Calculated properties

Ag<sub>8</sub>Ga<sub>8</sub>TeSe<sub>7</sub>S<sub>8</sub> (space group P1) by r²SCANh -> calculated band gap 1.79 eV
BaPt<sub>3</sub>Ga<sub>2</sub> (space group P6/mmm) by LDA -> bulk modulus B<sub>0</sub> 146 GPa
gallium mononitride, point defect Au<sub>i</sub> by the study of a defect (r²SCAN, against HSE06's band edges, with one trapped carrier's self-interaction removed) -> energy of formation of the defect with the Fermi energy at the gap centre, in the growth limit that favours it 7.53 eV, ΔE<sub>f</sub> of the interstitial (E<sub>F</sub> at mid-gap, μ of the pure element) 7.37 eV
Ga<sub>4</sub>SnBi<sub>2</sub>Te (space group I-42m) by r²SCAN+rVV10 -> crystallographic density D<sub>x</sub> 6.42 g cm⁻³, cohesive energy of the solid 2.98 eV/atom, total density of states (TDOS) at E<sub>F</sub> 0.00 per eV per atom
scheelite-type YAsO4 (space group I41/a), neutral O vacancy by r²SCAN with the RPA's correction -> formation energy of a neutral vacancy of the highest-electronegativity element, including the random phase approximation correction 3.32 eV
MgBe<sub>3</sub>Si<sub>4</sub>N<sub>8</sub> (space group P1), non-spin-polarized by r²SCAN -> crystallographic density D<sub>x</sub> 3.22 g cm⁻³, cohesive energy of the solid 5.73 eV/atom
ordered RuSe<sub>0.5</sub>S<sub>1.5</sub> (space group P2<sub>1</sub>) by HSE06 -> calculated minimum direct energy gap 1.76 eV, bandgap calculated with spin–orbit coupling (SOC) 1.45 eV
SrAg<sub>2</sub>Au<sub>4</sub> (space group I4/mmm) by r²SCAN -> crystallographic density D<sub>x</sub> 12.74 g cm⁻³, energy relative to competing phases 4 meV per atom, cohesive energy of the solid 3.42 eV/atom, total density of states (TDOS) at E<sub>F</sub> 0.33 per eV per atom